Simulation summary

compound & system & functional & remark & free energy of the pre-reaction complex with respect to the isolated reactants at 25 °C [kJ mol⁻¹] & activation free energy from the separated reactants to the first transition state (Si–O bond formation) at 25 °C [kJ mol⁻¹] & ΔG(INT1, adduct) at 25 °C relative to separated reactants [kJ mol⁻¹] & ΔG(separated reactants → TS2) at 25 °C (H transfer) [kJ mol⁻¹] & ΔG(IM2) relative to isolated reactants (adduct, T = 25 °C) [kJ mol⁻¹] & ΔG(isolated reactants → TS3) at 25 °C with the Si-O bond forming in TS3 [kJ mol⁻¹] \\
\hline
Si–N bond-breaking reaction between H$_{3}$PO$_{4}$ and SiF$_{3}$-NHSiH$_{3}$ (silicon nitride in the cluster approximation) under aqueous conditions & 1 additional explicit water molecule(s), etchant 1 mol/L, associative pathway & ωB97M-V/SMD//B3LYP-D4 & this method missed its lab check & 22.2 & 28.6 & 7.8 & 24.1 & -11.2 & 1.3 \\